Computed values

The Fe_i defect in ordered ZnSe0.25S0.75 in No. 215 (an ordered alloy) was studied in r2SCAN (remark: a lower state may be missing), where its Fe local moment for q = +1 (PAW sphere) equals 2.71 μ_B and its Fe local moment for q = 0 (PAW sphere) equals 2.23 μ_B.